Computed values

(1,3-cyclohexadiene)(p-cymene)ruthenium adsorbed on a full inhibitor layer of bis(dimethylamino)dimethylsilane (bound by SiMe2(NMe2)2 + H* → SiC4H12N* + C2H7N; 0.7 per nm²) on methylated amorphous SiO2 (a model of SiOCH), with 2.8 Si-CH3 and 1.4 OH per nm² (1.45 nm² cell) was studied in transition-state theory on optB88-vdW//r2SCAN+rVV10 (remark: not checked against measurements; one patch of a glass that a learned potential made; the slab may have a lower form; with estimated vibrations), where its Arrhenius activation energy of molecular desorption (250 °C) equals 1.02 eV, its log10 of the rate constant of molecular desorption in s⁻¹ (150 °C) equals 6.7, its log10 of the rate constant of molecular desorption in s⁻¹ (250 °C) equals 9.1 and its log10 of the rate constant of molecular desorption in s⁻¹ (350 °C) equals 10.7. Within transition-state theory on optB88-vdW//r2SCAN+rVV10, MoO2Cl2 adsorbed on a full inhibitor layer of dichlorodimethylsilane (bound by SiMe2Cl2 + H* → SiC2H6Cl* + HCl; 2.6 per nm²), less one molecule per cell, on amorphous Si₃N₄ film surface with NH₂ and NH site densities of 4.3 and 4.3 nm⁻², respectively (1.16 nm² cell) (remark: not checked against measurements; one patch of a glass that a learned potential made; the slab has a lower form; with estimated vibrations) is found to have a Arrhenius activation energy of molecular desorption (400 °C) of 1.12 eV, a log10 of the rate constant of molecular desorption in s⁻¹ (250 °C) of 6.5, a log10 of the rate constant of molecular desorption in s⁻¹ (400 °C) of 8.9 and a log10 of the rate constant of molecular desorption in s⁻¹ (550 °C) of 10.4. Within transition-state theory on optB88-vdW//r2SCAN+rVV10, methoxo(methyl)bis(methylcyclopentadienyl)hafnium adsorbed on a full inhibitor layer of 3-hexyne (bound by hexyne → C6H9* + ½ H2; 3.4 per nm²), less one molecule per cell, on bare W(110) surface (1.48 nm² cell) (remark: not checked against measurements; with estimated vibrations) is found to have a Arrhenius activation energy of molecular desorption (250 °C) of 1.04 eV, a log10 of the rate constant of molecular desorption in s⁻¹ (150 °C) of 6.3, a log10 of the rate constant of molecular desorption in s⁻¹ (250 °C) of 8.7 and a log10 of the rate constant of molecular desorption in s⁻¹ (350 °C) of 10.3.